Calculated properties

DFT-r2SCAN gives ordered SrAu$_2$Ga$_{1.5}$Al$_{0.5}$ in P-4m2 a spectral reflectance R(λ) at 450 nm of 66 %, a spectral reflectance R(λ) at 550 nm of 70 %, a spectral reflectance R(λ) at 633 nm of 66 % and a spectral reflectance R(λ) at 650 nm of 65 %. DFT-r2SCAN predicts that SrRuGa$_3$ in C2/m has a stiffness coefficient c$_{11}$ of 135 GPa, a stiffness coefficient c$_{12}$ of 52.4 GPa, a stiffness coefficient c$_{13}$ of 61.0 GPa, a stiffness coefficient c$_{22}$ of 159 GPa, a stiffness coefficient c$_{23}$ of 44.6 GPa and a stiffness coefficient c$_{33}$ of 180 GPa. DFT-r2SCAN predicts that Ca$_5$Ga$_2$Al$_3$Sn in P-6m2 has a closest Ga–Al contact distance of 2.66 Å, a closest Ca–Ga contact distance of 3.02 Å and a closest Ca–Sn contact distance of 3.18 Å. DFT-r2SCAN gives CuAu$_8$Zn$_2$ in C2/m a density of electronic states at ε$_F$ of 0.26 per eV per atom. r²SCAN+rVV10 predicts that Rb$_3$LaSm$_2$Te$_6$ in C2/m has a m$_e$* of 0.53 m_e. DFT-r2SCAN predicts that Y$_3$Zn in P4/mmm has a shear modulus G of 27.0 GPa, a Young's modulus of 67.6 GPa, a Poisson ratio of 0.25, a theoretical density of 4.88 g cm⁻³, an incompressibility K of 44.9 GPa and an elastic anisotropy index Aᵁ of 0.16. DFT-HSE06 gives Cs$_2$AmTe$_3$O$_{12}$ in R-3m a calculated smallest direct gap of 3.22 eV. DFT-r2SCAN gives Nb$_2$CuZn in P4/mmm a density of electronic states at ε$_F$ of 0.83 per eV per atom. r²SCAN+rVV10 gives Rb$_2$PtSb$_2$ in Cmcm a m$_h$* along c of 0.86 m_e and a hole eff. mass (a direction) of 21 m_e. DFT-r2SCAN predicts that CeAgCd$_2$ in Fm-3m has a plasma frequency ω$_p$ of 3.43 eV, a root-mean-square Fermi velocity of 4.75 ×10⁵ m/s and a bulk resistivity × electron mean free path of 20.8 ×10⁻¹⁶ Ω m². r²SCAN+U gives Li$_2$MgMnBr$_6$ in R3 a m$_e$* of 4.00 m_e. DFT-r2SCAN gives YNi5Ge2 in Immm a closest Ni–Ge contact distance of 2.29 Å and a closest Y–Ge contact distance of 2.93 Å. DFT-r2SCAN gives Sr$_2$IrIn in Amm2 an interband ε$_2$ at 0.5 eV of 54, an interband ε$_2$ at 0.75 eV of 26, an interband ε$_2$ at 1 eV of 19, an interband ε$_2$ at 1.25 eV of 22, an interband ε$_2$ at 1.5 eV of 19 and an interband ε$_2$ at 2 eV of 12. r²SCAN+rVV10 predicts that Y$_6$PdBi$_2$ in P-62m has an Y 4d electron count per atom (filled states) of 2.0, an E$_F$-referenced center of mass of the occupied Y 4d partial DOS of -1.78 eV, a Pd 4d electron count per atom (filled states) of 9.2, an E$_F$-referenced center of mass of the occupied Pd 4d partial DOS of -3.54 eV, a Bi 6s electron count per atom (filled states) of 1.6 and an E$_F$-referenced center of mass of the occupied Bi 6s partial DOS of -11.49 eV. DFT-HSE06 gives LiPuO$_2$(PO$_4$) in P-1 a calculated E$_{gap}$ of 3.2 eV. DFT-r2SCAN predicts that TaV$_2$Sn in P4/mmm has a B$_0$ of 127 GPa. DFT-r2SCAN gives Sc$_2$RuInC in P4/mmm (remark: metallic, and in good metals electrons carry most of the heat) a B/G of 1.80, a longitudinal wave speed c$_L$ of 6.10 km s⁻¹, a v$_t$ of 3.45 km s⁻¹, an average sound velocity of 3.83 km s⁻¹, a θ$_D$ of 447 K and a minimum lattice thermal conductivity κ$_{min}$ of 1.1 W m-1 K-1. DFT-r2SCAN predicts that the 99Ru Mössbauer spectrum of Cs$_2$Ru(NO)(C$_2$O$_4$)Cl$_3$ in P-1 has an isomer shift at Ru nuclei with respect to a metallic Ru absorber of -0.29 mm/s, a Ru quadrupole coupling constant of 0.26 mm/s, an EFG V$_{zz}$ (Ru) of 3.31 ×10²¹ V/m² and an asymmetry parameter of the electric field gradient at Ru of 0.64. r²SCAN shifted to the HSE06 gap + SOC predicts that TlBiP$_2$Se$_6$ in P2$_1$/c has a calculated absorption onset relative to the band gap of 0.14 eV, an optical absorption edge at 10 μm⁻¹ (direct transitions only) of 1.99 eV, an α$_{dir}$(589 nm) of 14 per μm and a theoretical maximum power conversion efficiency of a 0.5 μm thick solar cell from direct absorption of 28.0 %. DFT-r2SCAN gives Hf$_3$MnFe$_2$ in P4/mmm a mean net atomic charge of Hf from Bader analysis of 1.15 e, a mean net atomic charge of Mn from Bader analysis of -0.90 e and a mean net atomic charge of Fe from Bader analysis of -1.28 e. DFT-r2SCAN predicts that Ca$_6$Tl$_5$Sn in Cmmm has a mean net atomic charge of Ca from Bader analysis of 1.33 e, a mean net atomic charge of Tl from Bader analysis of -1.27 e and a mean net atomic charge of Sn from Bader analysis of -1.67 e. DFT-r2SCAN predicts that Ag3F4 in P63/m has a (ρλ)_max (worst transport axis) of 646 ×10⁻¹⁶ Ω m² and a transport spin polarization of -100 %. DFT-r2SCAN gives copper tantalum sulfide (Cu$_3$TaS$_4$) in Pmn2$_1$ a cohesion energy calculated with SO coupling of 4.52 eV/atom. DFT-HSE06 predicts that ZnInAlS$_4$ in I-4 has a calculated smallest direct gap of 3.17 eV and a calculated SOC-corrected band gap of 3.15 eV.